Calculated properties

rev-vdW-DF2//r2SCAN+rVV10 predicts that an inhibitor layer of butanethiol (bound by BuSH + OH* → C4H9S* + H2O) on hydroxylated hexagonal La2O3(0001) (10.0 OH/nm²) (A = 1.20 nm² per cell) (remark: r2SCAN+rVV10 missed its lab check on layers' densities and losses; the slab has a lower form) has a reaction energy per added molecule (from 0 to 0.8 per nm²) of -0.37 eV, a reaction energy per added molecule (from 0.8 to 1.7 per nm²) of -0.18 eV, a reaction energy per added molecule (from 1.7 to 2.5 per nm²) of -0.11 eV, a reaction energy per added molecule (from 2.5 to 3.3 per nm²) of -0.14 eV, a reaction energy per added molecule (from 3.3 to 4.2 per nm²) of 0.04 eV and a reaction energy per added molecule (from 4.2 to 5 per nm²) of 0.07 eV.
r2SCAN meta-GGA gives an interstitial O2 molecule in amorphous InGaZnO4 of low density (5.24 g/cm³) (charge -1, as a superoxide ion, with O bonded to Zn at 2.10 Å, In at 2.45 Å, and O bonded to In at 2.34 Å) (remark: a learned potential made the glass) a O-O bond length of 1.323 Å, a highest harmonic wavenumber of the defect's atoms, with the host held of 1170 cm-1 and a mean Bader charge of that O of -0.38 e.
RPBE//rev-vdW-DF2 gives the reaction Cu(CH3N(CH3)CH2C(CH3)O)(dmap)* → Cu(dmap)* + CH3N(CH3)CH2C(CH3)O* on Al-terminated θ-CuAl2(001) (dmap: 1-dimethylamino-2-propoxide) (remark: this method puts whole depositions too far uphill; a bond is so stretched that an adsorbate may be little more than its pieces) a reaction energy (each species adsorbed separately) of -1.01 eV.
LAK gives interstitial H in a stack of orthorhombic Hf0.5Zr0.5O2 between TiN(111) electrodes with 5.6 more O per nm² (5.6 Å from the electrode's outer plane at interface 1, in the orthorhombic Hf0.5Zr0.5O2, 6.3×10¹³ per cm²) (remark: one site in one model) a number of Bader electrons that the electrode gains from the defect of -0.40 and a Bader charge of the H atom of -0.57 e.
rev-vdW-DF2 predicts that O at a subsurface interstitial site of Ru(0001) (most favorable subsurface site in the 2.15–4.3 Å depth range for the most weakly adsorbed atom at a coverage of 5.2 O atoms per nm² (3 per supercell), the rest left on the surface) has a largest displacement of a host atom (in the cell, from all its O atoms together) of 0.45 Å and a strain energy of the host lattice (in the cell, from all its O atoms together) of 2.47 eV.
scalar-relativistic r2SCAN predicts that an isolated system of one neutral potassium atom and one neutral tungsten atom (lowest-energy spin-unrestricted solution found) has a net number of unpaired spins (0.3 Å apart) of 1, a net number of unpaired spins (0.35 Å apart) of 1, a net number of unpaired spins (0.4 Å apart) of 1, a net number of unpaired spins (0.45 Å apart) of 1, a net number of unpaired spins (0.5 Å apart) of 1 and a net number of unpaired spins (0.6 Å apart) of 1.
RPBE-D3//r2SCAN+rVV10 gives B2H6 adsorbed on a free sheet of graphene (coverage 0.77 per nm², intact) (remark: not checked against measurements) an adsorption energy (negative if bound) of -0.25 eV.
LAK on r2SCAN geometries predicts that an O atom (bonded to 4 In; 3.46 Å from the defect) at interstitial H (charge -1; as a hydroxyl; nearest metals Zn at 2.4 Å, Zn at 2.4 Å, In at 2.7 Å, In at 2.7 Å and Ga at 2.7 Å) in non-crystalline In–Ga–Zn oxide with [In]:[Ga]:[Zn] = 5:1:3 (remark: such values missed their lab check; a learned potential made the glass; it may ionize in a larger cell; metals trap two of the electrons, and in HSE06 such forms are almost never as stable as charge +1) has a quadrupole coupling C_Q of ¹⁷O of 2.55 MHz.
ωB97M(2)//PBE0-D3(BJ) predicts that the gas-phase reaction GeEt4 + H2O → GeEt3(OH) + C2H6 (remark: not checked against measurements) has a reaction enthalpy at 298 K of -53.6 kJ/mol.
transition-state theory on r2SCAN-D4//PBE0-D3(BJ) gives the gas-phase reaction HfEt(NMe2)3 → HfH(NMe2)3 + C2H4 (remark: not checked against measurements) a log10 of the high-pressure rate constant in s⁻¹ (200 °C) of -2.9, a log10 of the high-pressure rate constant in s⁻¹ (300 °C) of -0.2 and a log10 of the high-pressure rate constant in s⁻¹ (400 °C) of 1.8.
r2SCAN+rVV10 predicts that the band of the antisymmetric Ge-H stretch of GeH3 bonded to Si (4 modes per cell) at the reacting site after the step Ge2H6(g) → GeH3* + GeH3* (at the two atoms of one dimer (bare Si and bare Si)) on otherwise H-covered Si0.25Ge0.75(001)-2×1 (2.5 nm² cell) (remark: not checked against measurements; this method's intensities are noisy on Si and Ge, and weak ones by twofold or more; the product may have lower forms) has an infrared intensity (per cell, field normal to the surface) of 26 km/mol.
r2SCAN+rVV10 gives the reaction Al* + 3 F* + H(Me2amd)(g) → Al vacancy + AlF2(Me2amd)(g) + HF(g) (Me2amd = N,N'-dimethylacetamidinate) at a top Al atom (originally bonded to 5 F) on amorphous AlF3 (surface area of 1.39 nm² per cell) (remark: this method missed its lab check on which materials etch; one site of one small amorphous model) an overall reaction energy per atom removed of 3.98 eV.